Q: What does r²SCAN give for La3SiBi2 (space group Cmcm)?
A: The largest site-resolved magnetic moment is 0.13 Bohr magnetons, the volume magnetization μ0M is 0.03 T, the magnitude of the spin polarisation P at the Fermi energy is 4 % and the energy by which FM order is favored over the best competing order is 7.4 meV per magnetic atom.

Q: What does r²SCAN give for FeLuGd₂O₆ (space group Cmc2₁)?
A: The largest site-resolved magnetic moment is 6.82 Bohr magnetons, the volume magnetization μ0M is 0.78 T and the energy by which FM order is favored over the best competing order is -18 meV per magnetic atom.

Q: What does r²SCAN+U give for LiAlVF6 (space group P-31c)?
A: The net magnetic moment μ is 0.00 μB/atom.

Q: What does RPBE give for ReO3-type calcium zirconium hexafluoride (compare: mixture)?
A: The GGA-RPBE atomic volume is 20.68 A^3/atom and the formation energy computed using the RPBE functional is -3.787 eV atom⁻¹.

Task: estimate the GGA-PBE result for WVZr (space group Imma).
Answer: crystallographic density Dx 10.25 g/cc, energy above the lowest-energy combination of other phases -13 meV per atom, cohesive energy (E_coh) 6.74 eV atom⁻¹ and density of states at the Fermi level 1.28 per eV per atom

Task: estimate the GGA-PBE result for Pd₆NpSr₂ (space group P3̄m1).
Answer: net magnetic moment μ 0.00 μB/atom

Q: What does r²SCAN give for Pt₈GdSrB₂ (space group P6/mmm)?
A: The crystallographic density Dx is 15.41 g/cc, the cohesive energy (E_coh) is 6.07 eV atom⁻¹ and the density of states at the Fermi level is 0.31 per eV per atom.

Task: estimate the GGA-PBE result for Pd₂MgLi (space group Fm3̄m).
Answer: ΔHf -0.61 eV atom⁻¹